[PBEsol ΔSCF on r²SCAN geometries] 2H-WS2 (P6_3/mmc), V_{W}–Ta_{W} pair, 2H polytype, at the measured lattice, charge -1, atom: S with 1 W at 2.37 Å and 1 Ta at 2.40 Å, 2.4 Å from the defect (remark: such values missed their lab check, which had only other elements; less sure, as charge may have moved towards the hole): core-level S 2p binding-energy shift (relative to the perfect crystal) = -1.76 eV
[PBEsol ΔSCF on r²SCAN geometries] α-quartz SiO2, Zr_{Si}–S_{O} pair, charge +2, atom: S with 1 O at 1.78 Å, 1 Si at 2.15 Å and 1 Zr at 3.02 Å, part of the defect (remark: such values missed their lab check, which had only other elements; less sure, as charge may have moved towards the hole): core-level S 2p binding-energy shift (relative to S on O's site at charge 0) = 3.43 eV